DFT results

harmonic transition-state theory on rev-vdW-DF2 run on HCOOH* → CHOH* + O* on Mo(321) already carrying 6.3 × 10¹⁴ Br adatoms/cm², in-plane cell area 1.11 nm² (remark: this method missed its lab check on clean surfaces' barriers) finished: lg(k_fwd/s⁻¹) at 200 °C = 9.7, lg(k_fwd/s⁻¹) at 300 °C = 10.3, lg(k_fwd/s⁻¹) at 400 °C = 10.7, log10(k_rev/s⁻¹) at 300 °C, per site at unit coverages = -0.7